DFT results

1. PtPdSi$_{2}$ (Pmn2$_{1}$), (001) in-plane biaxial strain of -1%: DFT (LDA) longest center-to-vertex distance in the Pd coordination polyhedron 2.885 angstrom, lattice strain perpendicular to the (001) planes 1.039 %